Calculations on the Bi_Ge defect in orthorhombic GeSi11 (C222) (on 1 of 4 sublattice sites) with PBEsol yield an energy of substitution of 1.41 eV.
With vdW-DF2, we obtain for the As_P defect (site 3 of 3) in rhombohedral Ga4Al3P7 (R3) (on 1 of 21 sublattice sites) an energy of substitution of 0.29 eV.
Calculations on the La_Hf defect in cubic Hf3N4 (on 1 of 12 sublattice sites) with PBEsol yield an energy of substitution of 3.54 eV.
Calculations on the Sn_Ga defect in trigonal Cu2GaAlO4 (P-3m1) (on 1 of 4 sublattice sites) with PBEsol yield an energy of substitution of 2.90 eV.
Calculations on the N_B defect (next to 1 B and 2 C) in orthorhombic YB2C (Pbam) (on 1 of 16 sublattice sites) with HSE06 yield an energy of substitution of 1.84 eV.
With r2SCAN+rVV10, we obtain for the Pb_Bi defect in monoclinic Cu2BiO4 (C2/c) (on 1 of 4 sublattice sites) (remark: doubtful) an energy of substitution of 0.77 eV.
Calculations on the Hg_Ga defect in cubic RhCoZnGa (F-43m) (on 1 of 8 sublattice sites) with BEEF-vdW (remark: doubtful) yield an energy of substitution of 2.48 eV.
With PBEsol, we obtain for As substituting for Sb (site 4 of 4) in Ga5Al2Sb7 (I-4m2) (1 in 14) an energy of substitution of -0.22 eV.
With PBEsol, we obtain for the Ge_In defect in cubic La6In2NO (Fm-3m) (on 1 of 8 sublattice sites) (remark: doubtful) an energy of substitution of -0.21 eV.
Calculations on the Se_P defect (site 2 of 2) in orthorhombic La4P3F (Cmmm) (on 1 of 12 sublattice sites) with PBEsol yield an energy of substitution of -0.81 eV.
Calculations on tungsten-site vanadium in tetragonal TaWGeSi3 (P4mm) (on 1 of 4 sublattice sites) with WC (remark: doubtful: it includes the strain energy of another functional's geometry) yield an energy of substitution of -0.37 eV.
Calculations on the O_F defect (4-fold site) in rhombohedral Na2ScAgF6 (R3) (on 1 of 24 sublattice sites) with r²SCAN yield an energy of substitution of 3.51 eV.